First-principles data

Task: estimate the LAK on r2SCAN geometries result for an H atom (of a hydroxyl; nearest O at 0.992 and 1.69 Å; its O has In at 2.12 Å (which has 6 O), In at 2.12 Å (5 O)) at interstitial H (charge -1; as a hydroxyl; nearest metals In at 2.6 Å, In at 2.6 Å, In at 2.6 Å, In at 2.7 Å and In at 3.4 Å) in a-InGaZnO (In:Ga:Zn = 10:1:1) (remark: such values missed their lab check, which had only other elements; a learned potential made the glass; it may ionize in a larger cell; metals trap two of the electrons, and in HSE06 such forms are almost never as stable as charge +1).
Answer: ²H QCC (C_Q) 0.208 MHz and EFG asymmetry parameter η 0.10

Q: What does GGA-PBEsol give for perovskite SrTiO3 with 3 Ba for Sr in 8 formula units (one quasi-random cell, stress-free, space group Cm, pseudocubic axes a ≤ b ≤ c) (remark: the same calculation in r2SCAN+rVV10 missed its lab check; the cell is polar, so this may be a frozen ferroelectric's response; omits the quantum motion that keeps real SrTiO3 non-polar)?
A: The frequency of the a-polarised soft phonon is 91 cm-1, the frequency of the b-polarised soft phonon is 93 cm-1, the soft-mode frequency ωs in the c direction is 93 cm-1, the soft-mode fraction of the ionic dielectric constant along a is 0.22, the fractional soft-mode contribution to ε_ion along b is 0.13 and the relative contribution of the soft mode to the lattice dielectric constant along c is 0.13.

Task: estimate the r2SCAN+rVV10//rev-vdW-DF2 result for hfac ligand loss on Cu(111) (CuO(hfac)* → CuO* + hfac*) (hfac: hexafluoroacetylacetonate) (remark: this method puts whole depositions too far uphill).
Answer: ΔE_rxn (species adsorbed separately) 0.81 eV

Task: estimate the r2SCAN+rVV10 result for a 5-atom Sb cluster on Mo(110) (lowest flat-lying form).
Answer: shortest Sb-Sb distance in the cluster 3.11 Å, shortest adsorbate–Mo(surface) distance 2.67 Å, overall charge state of the cluster from Bader charge analysis -1.30 e, μ_spin(cluster), Hirshfeld 0.0 Bohr magnetons and cluster–support adhesion energy, E_adh (gas-phase cluster fixed in the adsorbed geometry as reference, positive for binding) 18.15 eV

Q: What does HSE give for an O vacancy with added 2 H near the interface of amorphous Al2O3 on amorphous InGaZn4O7 (1.0 Å into the amorphous InGaZn4O7 from interface 1) (remark: one site in one model)?
A: The net spin magnetic moment in charge state +2 is 0.00 Bohr magnetons.

Q: What does transition-state theory on r2SCAN+rVV10 give for the reaction O-H* + SiMe3(NMe2) → O-SiMe3* + HNMe2 (SiMe3(NMe2) = (dimethylamino)trimethylsilane) on hydroxylated monoclinic ZrO2(-111) with 4.5 bridging OH nm⁻² (in-plane cell area 1.33 nm², pressure of the gas 10 Pa) (remark: this method missed its lab check on sticking probabilities; includes a rearrangement of the surface)?
A: The log10 of the net turnover frequency in s⁻¹ at 150 °C, neglecting competing reactions is -0.6, the log10 of the net turnover frequency in s⁻¹ at 250 °C, neglecting competing reactions is -1.0, the log10 of the net turnover frequency in s⁻¹ at 350 °C, neglecting competing reactions is -1.3 and the log10 of the net turnover frequency in s⁻¹ at 450 °C, neglecting competing reactions is -1.5.

Task: estimate the optB88-vdW//r2SCAN+rVV10 result for HfI4 adsorbed on bare Ru(0001) (1.01 nm² cell) (remark: not checked against measurements).
Answer: E_ads of the molecule (negative = bound) -4.68 eV

Q: What does optB88-vdW//rev-vdW-DF2 give for the surface step RuO(OH)* + H* ⟶ RuO* + H2O* on RuAl(100) terminated by Al (remark: this method puts whole depositions too far uphill)?
A: The ΔE_rxn (species adsorbed separately) is 1.13 eV.

Task: estimate the transition-state theory on r2SCAN+rVV10 result for H2 adsorbed on a full inhibitor layer of aniline (bound by aniline + OH* → C6H6N* + H2O; 3.9 per nm²) on amorphous Ta2O5 with 4.7 OH per nm² (1.27 nm² cell, gas at 10 Pa) (remark: this method missed its lab check on layers' densities and losses; one patch of a glass that a learned potential made; the slab has a lower form).
Answer: log10 of the equilibrium fractional coverage of the molecular (non-dissociated) precursor state at 250 °C, ignoring its reactions -9.0

Task: estimate the PW6B95-D3(BJ)//ωB97X-D3(BJ) result for the gas-phase protolysis Ni(CH2CHCH2)Cp + HCOOH → Ni(HCOO)Cp + CH3CHCH2 (remark: the same calculation in ωB97M-V missed its lab check on activation energies; spin-contaminated; part of the path wasn't followed, so the barrier may be higher).
Answer: Δ‡H at 298 K (singlet PES, referenced to separated reactants) 55.5 kJ mol⁻¹

Task: estimate the r2SCAN with semicore states result for a Ga atom (bonded to 4 O at 1.85 to 1.89 Å) in amorphous InGaZnO4 quenched at 270 K/ps (defect-free, melt-quenched sample 6) (remark: such values missed their lab check; a learned potential made the glass).
Answer: quadrupole interaction constant C_Q of the ⁷¹Ga nucleus 23.2 MHz

Q: What does r2SCAN+rVV10 give for the band of the antisymmetric deformation of CH3 bonded to C (2 modes per cell) at the reacting site after the step EtSH → SEt* + H* (EtSH dissociates at a bond to H) on clean Co(0001) surface (A_cell = 0.8 nm²) (remark: not checked against measurements; the product may have lower forms)?
A: The infrared intensity per cell for polarization perpendicular to the surface is 1.6 km/mol.

Task: estimate the r2SCAN+rVV10//rev-vdW-DF2 result for the reaction Si2H6* → SiH3SiH2* + H* on Si/Ti-terminated C54-TiSi2(131) (axes a < b < c) (remark: not checked against measurements; an adsorbate has partly split).
Answer: ΔE_rxn (species adsorbed separately) -0.69 eV

Q: What does r2SCAN-D4//PBE0-D3(BJ) give for the gas-phase reaction BCl3(NMe3) → BCl3 + NMe3 (remark: this method missed its lab check)?
A: The BDE_298 is 120.5 kJ mol⁻¹.

Q: What does LAK on r2SCAN geometries give for Si-doped GaN (P63mc, 6.25% of N sites substituted, 2.7×10²¹ cm⁻³) (regularly spaced neutral dopants, constrained to the pristine r2SCAN cell, no SO coupling) (remark: not checked against measurements; the valence band edge is ill-defined)?
A: The calculated mean energy of the third-lowest minority-spin impurity band in the gap (above the valence band edge) is 1.53 eV, the calculated bottom of the third-lowest minority-spin impurity band in the gap (above the valence band edge) is 0.80 eV, the calculated top of the third-lowest minority-spin impurity band in the gap (above the valence band edge) is 2.11 eV, the filling of the third-lowest minority-spin impurity band in the gap is 39 %, the share on Si of the third-lowest minority-spin impurity band in the gap is 26 % and the share on Si's neighbors of the third-lowest minority-spin impurity band in the gap is 33 %.

Q: What does HSE give for an adatom of C on free-standing monolayer InSe (remark: the same atoms are lower as another defect; not checked against measurements)?
A: The formation energy when neutral (from graphite) is 5.77 eV.